First-principles data

compound & space group & case & functional & result \\
\hline
Ag-Ta-W-Mo compound AgTaWMo & No. 35 & - & PBEsol+DMFT & largest paramagnetic-state d-shell local moment at long times 0.108 Bohr magnetons; highest instantaneous on-site magnetic moment of the d electrons 1.779 Bohr magnetons; m*/m_band 1.056 \\
nickel indium antimonide Ni6InSb & No. 187 & - & PBEsol+DMFT & largest paramagnetic-state d-shell local moment at long times 0.105 Bohr magnetons; highest instantaneous on-site magnetic moment of the d electrons 0.987 Bohr magnetons; m*/m_band 1.567 \\
Hf2TiCoV4Ge4 & No. 38 & - & PBEsol+DMFT & largest paramagnetic-state d-shell local moment at long times 0.430 Bohr magnetons; highest instantaneous on-site magnetic moment of the d electrons 1.851 Bohr magnetons; m*/m_band 1.349 \\
Zr-Ta-Rh compound Zr2TaRh & No. 65 & - & PBEsol+DMFT & largest paramagnetic-state d-shell local moment at long times 0.055 Bohr magnetons; highest instantaneous on-site magnetic moment of the d electrons 1.218 Bohr magnetons; m*/m_band 1.019 \\
TiCo2Ge & Fm-3m & on the lattice of TiCo2Si & PBEsol+DMFT & largest paramagnetic-state d-shell local moment at long times 0.442 Bohr magnetons; highest instantaneous on-site magnetic moment of the d electrons 1.414 Bohr magnetons; m*/m_band 1.776 \\
calcium niobium phosphide CaNbP & No. 129 & lattice parameters set to CaZrP values & PBEsol+DMFT & largest paramagnetic-state d-shell local moment at long times 0.123 Bohr magnetons; highest instantaneous on-site magnetic moment of the d electrons 1.717 Bohr magnetons; m*/m_band 1.064 \\
scandium copper oxide ScCu2O4 & No. 88 & - & PBEsol+DMFT & largest paramagnetic-state d-shell local moment at long times 0.331 Bohr magnetons; highest instantaneous on-site magnetic moment of the d electrons 0.861 Bohr magnetons; m*/m_band 2.020 \\
niobium titanium molybdenum sulfide NbTiMoS6 & No. 156 & - & PBEsol+DMFT & largest paramagnetic-state d-shell local moment at long times 0.235 Bohr magnetons; highest instantaneous on-site magnetic moment of the d electrons 1.744 Bohr magnetons; m*/m_band 1.142 \\
Ni-Au compound NiAu5 & No. 65 & - & PBEsol+DMFT & largest paramagnetic-state d-shell local moment at long times 0.526 Bohr magnetons; highest instantaneous on-site magnetic moment of the d electrons 1.009 Bohr magnetons; m*/m_band 2.086 \\
iron silicide Fe5Si & No. 65 & - & PBEsol+DMFT & largest paramagnetic-state d-shell local moment at long times 2.185 Bohr magnetons; highest instantaneous on-site magnetic moment of the d electrons 2.530 Bohr magnetons \\
VPtS3Se & No. 156 & - & PBEsol+DMFT & largest paramagnetic-state d-shell local moment at long times 0.952 Bohr magnetons; highest instantaneous on-site magnetic moment of the d electrons 1.986 Bohr magnetons; m*/m_band 1.886 \\
Na-Ir-Ni compound Na2IrNi & No. 160 & - & PBEsol+DMFT & largest paramagnetic-state d-shell local moment at long times 0.376 Bohr magnetons; highest instantaneous on-site magnetic moment of the d electrons 1.070 Bohr magnetons; m*/m_band 1.536 \\